At the HSE06 ΔSCF on r²SCAN+rVV10 geometries level, a C atom (bonded to 3 H and Si; one of 6 alike) of intact adsorbed SiMe3(NHSiMe3) on pristine monoclinic ZrO2(-111) (surface concentration Γ = 0.75 nm⁻²) (remark: not checked against measurements; at best metastable, as a reacted form is lower) shows a core-level C 1s binding-energy shift (relative to C bonded to 3 H and Si in gaseous SiMe3(NHSiMe3)) of 0.01 eV.
According to optB88-vdW//rev-vdW-DF2, the reaction CH2C(O)CHC(CH2)O* + O* → CH2C(O)CHC(CH)O* + OH* on Ru(0001) (remark: not checked against measurements) has an energy of reaction with all species adsorbed separately of 1.26 eV.
At the PBE0-D3(BJ) level, the gas-phase reaction Si(CH2Ph)(NMe2)3 → Si(NMe2)3 + CH2Ph shows a bond dissociation enthalpy (BDE) at 298 K of 318.6 kJ mol⁻¹ and a molar reaction entropy Δ_rS_m at 298 K and 1 bar of 210 J/(mol K).
At the r²SCAN ΔSCF on r²SCAN+rVV10 geometries level, a surface F atom (bonded to Hf, and to Hf of the adsorbate; 0.1 Å below the adsorbate-free surface's top heavy atom) beside intact adsorbed HfCl4 on F-terminated m-HfO2(-111) (18.3 F nm⁻²) (surface concentration Γ = 0.76 nm⁻²) (remark: its lab check passed, but had no case like this; the surface is metastable, as it has a lower form; partly dissociated, with a bond stretched by over 18%; a bond of the surface opens) shows a binding energy E_b of the fluorine 1s level with respect to the vacuum level of the surface without adsorbates (calibrated to one measured line) of 691.96 eV.
According to r²SCAN+rVV10 with HSE06 band edges, bismuth on the sulfur site (Bi_S) in 2H-MoS2 [P63/mmc] (remark: such peaks were too low in GaN; this method missed its lab check on levels) has an emission maximum assuming radiative electron capture by a center of charge 0 of 1.08 eV.
According to optB88-vdW on rev-vdW-DF2 geometries, an ordered monolayer of the carboxylic acid C5H10O2 (R-COOH → RCOO* + ½ H2, R = butyl) on pristine Mo(110) (packing density 4.77 molecules/nm², 1 per supercell) (remark: this kind of calculation missed its lab check; such changes were mostly too negative; noisy by about 0.05 eV; a carboxylate has bent over, and binds through its carbon too) has a ΔΦ of -0.84 eV.
At the ωB97M-V//ωB97X-D3(BJ) level, the gas-phase dissociative electron attachment e⁻ + Sn(CH2tBu)Cl3 → SnCl3 + CH2tBu⁻ (remark: not checked against measurements) shows an E_th (thermochemical, 0 K) of 2.79 eV.
According to LC-ωPBE-D3(BJ)/SMD//B3LYP-D4, the oxidation of the Si-H bond in the SiGe cluster model SiH2(GeH3)-H by aqueous peracetic acid (stepwise oxidative pathway, 1 M etchant, 3 added explicit waters) (remark: this method missed its lab check; the change with temperature is unreliable) has a decadic logarithm of the Eyring–Polanyi rate per bond in s⁻¹ at 80 °C with etchant at 1 mol dm⁻³ of -11.7.
According to r²SCAN, polar orthorhombic (Pca21) Hf0.5Zr0.5O2 with uncompensated vacancies on 3.12% of the O sites ((111) film at 0% biaxial strain, one quasi-random Hf16Zr16O62 cell, single domain, axis 1 the long one and 3 along the polarization as counted from fluorite) (remark: not checked against measurements) has a substrate-clamped piezoelectric constant d33,f in the out-of-plane direction of -2.76 pm/V.
According to HSE06 on r²SCAN+rVV10 geometries, polar orthorhombic (Pca21) Hf0.5Zr0.5O2 with Sc on 6.25% of the cation sites and compensating vacancies on 1.56% of the O sites (zero stress, one Hf15Zr15Sc2O63 SQS supercell, coherent switching path through the t-phase) (remark: not checked against measurements) has an activation barrier for ferroelectric switching of 45.4 meV per formula unit.
At the DD-RSH-CAM level, bromine on the oxygen site (Br_O) in anatase TiO2 [I41/amd] (remark: this method missed its lab check) shows an E(5+/3+) - E_VBM of 1.96 eV, an E_CBM - E(5+/3+) of 2.70 eV, an E(3+/+) - E_VBM of 2.13 eV, an E_CBM - E(3+/+) of 2.53 eV, an E(+/0) - E_VBM of 4.34 eV and an E_CBM - E(+/0) of 0.32 eV.
According to HSE, F_O in amorphous In-Ga-Zn-O (In:Ga:Zn = 4:1:1) (first shell of the O site before the defect is introduced: Zn at 2.02 Å, In at 2.16, 2.16 and 2.39 Å) (remark: a learned potential made the glass; not checked against measurements; one site in one model) has a reaction energy E_r for occupying the vacant O site from ½F2 (charge state going from 0 to +1, electron chemical potential at the CBM, negative if downhill) of -4.82 eV and a reaction energy E_r for occupying the vacant O site from ½F2 (charge state going from +2 to +1, electron chemical potential at the CBM, negative if downhill) of -4.32 eV.
According to binary-encounter-Bethe (BEB) theory on Hartree-Fock orbitals with an ωB97M-V threshold, gaseous SnH3(iPr) (name: trihydrido(isopropyl)tin) (remark: not checked against measurements) has a maximum total EI cross section of 13.3 Å² and an electron energy at the peak of the ionisation cross section of 67 eV.
According to HSE, Zn-Ti co-doped wurtzite Al0.67Sc0.33N with 4.17% Zn and 4.17% Ti on the cation sites (fully relaxed, single Al28Sc16Ti2Zn2N48 SQS) (remark: this method missed its lab check) has a calculated bandgap energy (counting any defect levels) of 3.7 eV.
At the RPBE on r²SCAN+rVV10 geometries level, Pt adatom on free-standing 1L 1H-MoSe2 with one V_Mo point defect (remark: not checked against measurements; leaving the opening costs more) shows a barrier to cross the sheet from its landing position of 0.16 eV.
According to ωB97M-V/SMD//B3LYP-D4, the fourth intermediate in the aqueous cleavage of the Si-N bond of SiH(NH2)2-NHSiH3 (a cluster model of hydrogen-rich nitride or polysilazane) by acid hydrolysis with H3O⁺ (3 further explicit waters, etchant at 1 mol/L, associative path; at this point: adduct) has a Wiberg bond index (WBI) for the Si-N bond to the departing group of 0.64, an IAO partial charge of the central Si of 1.50 e and an intrinsic atomic orbital (IAO) charge of the departing nitrogen of -1.16 e.
According to PBE0-D3(BJ) on r²SCAN+rVV10 geometries, the reaction La-O + H2O → La-OH + H-O of one molecule with one La-O bond in a-La2Si2O7 (a single bond of length 2.75 Å selected for low TS energy, target La bound to 8 O, departing O bound to 1 Si plus 2 La at 92° and 98° from the bond) (remark: the same calculation in r2SCAN+rVV10 missed its lab check on reaction energies; a learned potential made the glass; other bonds change too; the search is unsure in glasses with a metal; the attacked bond doesn't fully break; the product is barely a minimum) has an overall reaction energy from the free gas molecule and guest-free glass to the product (negative if downhill) of -0.64 eV.
According to PBE0-D3(BJ)//ωB97X-D3(BJ), the reactant complex of the gas-phase oxidative addition Ir(MeCp) + CH3CH2I → Ir(C2H5)(MeCp)I (triplet) (remark: not checked against measurements; strong spin-orbit coupling is left out) has an enthalpy relative to the separated reactants at 298 K of -150.4 kJ mol⁻¹.
According to r²SCAN, an O atom (bonded to 2 In and 1 Ga; 3.59 Å from the defect) at interstitial H (charge -1; as a hydroxyl; nearest metals Ga at 2.4 Å, Ga at 2.7 Å, In at 2.7 Å, Ga at 2.8 Å and Ga at 3.1 Å) in non-crystalline In–Ga–Zn oxide with [In]:[Ga]:[Zn] = 2:1:1 (remark: such values missed their lab check; a learned potential made the glass; the structure isn't a minimum in HSE06; it may ionize in a larger cell; metals trap two of the electrons, and in HSE06 such forms are almost never as stable as charge +1; the sign means little, as η is near 1) has a ¹⁷O QCC (C_Q) of 3.21 MHz and an EFG tensor asymmetry of 0.93.
According to HSE06 ΔSCF, a Si atom (bonded to 3 Si at 2.37 to 2.42 Å; 0.0 Å from the defect's centre; 0.2 Å into the Si from the interface) at a Si dangling bond (backed by three Si) (charge -1; 0.2 Å into the Si from the interface) in a stack of HfSiO4/Si(001) (remark: atoms' shifts narrowly missed their lab check; one small model of the interface; the frozen core made Si's shifts 12% too large in test molecules) has a Si 2p chemical shift relative to the same atom in the absence of the defect of -1.41 eV.
According to rev-vdW-DF2//r²SCAN+rVV10, the reaction SiMe3(NMe2) → SiMe3* + NMe2* (SiMe3(NMe2) = (dimethylamino)trimethylsilane) on wurtzite-phase ZnO(0001) hydroxylated to a coverage of 5.6 bridge-bonded OH per nm² (surface cell area 1.08 nm²) (remark: r2SCAN+rVV10 missed its lab check on barriers; the polar slab has an unscreened field; the saddle may be that of another motion) has a transition-state energy referenced to the reactants at infinite separation of -0.11 eV.
According to r²SCAN, wurtzite Al0.67Sc0.33N with As on 4.17% of the anion sites (stress-free, one quasi-random Al32Sc16N46As2 cell) (remark: the same calculation in r2SCAN+rVV10 missed its lab check) has a high-frequency dielectric constant perpendicular to the c axis of 5.19 and an optical dielectric constant along the c-axis of 5.59.
At the r²SCAN+rVV10//rev-vdW-DF2 level, OH adsorbed on the NiSi (010) facet terminated by nickel and silicon (b axis shortest, c axis longest) (remark: the same calculation in rev-vdW-DF2 missed its lab check) shows a formation energy relative to H2O(g) and H2(g) of -1.39 eV.
At the transition-state theory on optB88-vdW//r²SCAN+rVV10 level, the reaction Mo(cht)(CO)3 → Mo(cht)(CO)2* + CO (Mo(cht)(CO)3 = tricarbonyl(cycloheptatriene)molybdenum) at a full inhibitor layer of butylphosphonic acid (bound by BuPO3H2 + OH* → PC4H10O3* + H2O; 3.4 per nm²), less one molecule per cell, on amorphous SiO2 with 4.1 OH per nm² (1.45 nm² cell, gas at 10 Pa) (remark: not checked against measurements; a spectator ligand has slipped on or left its metal; from a constrained structure, not a true saddle; one patch of a glass that a learned potential made; the slab has a lower form; with estimated vibrations) shows a log10 of net reaction events per site per second at 150 °C, disregarding competing reactions of -15.5, a log10 of net reaction events per site per second at 250 °C, disregarding competing reactions of -12.8 and a log10 of net reaction events per site per second at 350 °C, disregarding competing reactions of -10.9.
At the r²SCAN+rVV10//rev-vdW-DF2 level, the reaction Mo(N(CH3)2)2* + H* → Mo(N(CH3)2)* + HN(CH3)2* on Si-terminated hexagonal MoSi2(10-11) (remark: this method puts whole depositions too far uphill) shows an energy of reaction with all species adsorbed separately of -0.06 eV.
At the rev-vdW-DF2 level, the band of the antisymmetric Mo-F stretch of F bonded to Mo (mixed with the wag of NH2 bonded to Si; motion of the slab's own bonds; 5 modes per cell) at the reacting site before the step N-MoF5* + NH3 → N-MoF4(NH2)* + HF (earlier: MoF6 binds at N-H and loses F as HF; one surface proton had also moved) on β-Si3N4(0001) with surface densities of 6.0 nm⁻² for NH2 and 6.0 nm⁻² for NH (1.5 nm² surface cell) (remark: such values missed their lab check in r2SCAN+rVV10; less sure, as it couples to atoms that were held) shows an intensity-weighted band center in the harmonic approximation of 534 cm-1.
According to ωB97M-V//ωB97X-D3(BJ), the gas-phase ion-pair formation e⁻ + InH(NH2) → In(NH2)⁺ + H⁻ + e⁻ (remark: not checked against measurements) has an E_th (thermochemical, 0 K) of 8.23 eV.
At the CCSD(T)//ωB97X-D3(BJ) level, dissociative electron ionisation of an isolated InCl(NH2)2 molecule into InCl(NH2)⁺, neutral NH2 and 2 outgoing electrons (remark: not checked against measurements) shows an E_th (thermochemical, 0 K) of 10.48 eV.
At the r²SCAN level, an oxygen interstitial defect (O_i) in wurtzite GaN (M_tot = 1 μ_B at q = +1, M_tot = 0 μ_B at q = 0) (remark: the same atoms are lower as another defect; such energies were too low in their lab check) shows a classical (Franck-Condon) emission energy for radiative electron capture at charge +1 of 0.86 eV and an E_abs for hole photoemission to the valence band from q = +1 (vertical) of 1.51 eV.
According to r²SCAN, tetragonal (P42/nmc) Hf0.5Zr0.5O2 with Si on 6.25% of the cation sites (clamped to the polar phase's (001) plane at -3% biaxial strain, in its own lowest orientation, one quasi-random Hf15Zr15Si2O64 cell) (remark: the same calculation in r2SCAN+rVV10 missed its lab check; the tetragonal cell is distorted, and is tetragonal only on average) has a direction-averaged clamped-strain static permittivity of 25.4, a total (electronic + ionic) out-of-plane dielectric constant at fixed strain, with the fourfold axis normal to the film of 19.7, a smallest principal component of the clamped static dielectric tensor of 19.5, a middle eigenvalue of the static dielectric tensor at fixed strain of 25.9 and a largest principal static dielectric constant at fixed strain of 31.0.
At the r²SCAN + Landauer transport level, Mo at the Σ11 (113) symmetric tilt boundary about [1-10] in fcc Ir (on Ir sites, solute coverage 2.72 atoms/nm²) (remark: this method missed its lab check on pure metals' clean boundaries; the solute hardly binds there; the solute's site lies off the boundary plane; may not be converged) shows a solute-induced increase in specific grain boundary resistance of 0.117 fΩ m², an area-specific resistance of 0.401 fΩ m², an average reflection probability R of 45.0 % and a G/A (Landauer) of 1.121 ×10¹⁵ S/m².
At the r²SCAN level, copper on the silicon site (Cu_Si) in NiSi2 [Fm-3m] (remark: the real crystal may never be dilute in its defects) shows a relaxation volume in a 192-site supercell of -5.3 Å³, a distance from the point-defect atom to the closest nickel atom of 2.46 Å and a Bader charge on the Cu point-defect atom of 0.08 e.